crystal  symmetry  case  theory  remark  a_iso(¹⁰⁷Ag) [MHz]  anisotropic ¹⁰⁷Ag hyperfine constant b (A_∥ = a + 2b) [MHz]
monoclinic ZrO2  P21/c  Ag on Zr's site, charge +2, spin 1/2, about C1 symmetry, nucleus: Ag with 6 O at 1.96 to 2.10 Å, part of the defect, 2.87 Å from the atom with the most spin  HSE  transition-metal guests' couplings missed their lab check; a lower, rearranged state exists  3.10  -0.18